DFT results

* Mo diffusion along the (11-23)[1-100] symmetric tilt grain boundary in hcp Ru: RPBE (remark: the same calculation in r2SCAN missed its lab check) energy of the segregated solute minus that at its most stable site in bulk Ru -0.30 eV